Computed values

HSE06 predicts that ordered MnTe$_{0.375}$Se$_{0.625}$ (#8) (remark: not the ground state) has a net spin moment of 2.4 μ_B/atom.

optPBE-vdW predicts that BaAg$_{2}$IrF$_{8}$ (#10) has a net spin moment of 0.1 μ_B/atom.

vdW-DF-C09 predicts that HfVPt$_{2}$S$_{8}$ (#10) has a net spin moment of 0.1 μ_B/atom.

r2SCAN gives Ca$_{2}$MnO$_{3}$Br (#129) (remark: not the ground state) a net spin moment of 0.6 μ_B/atom.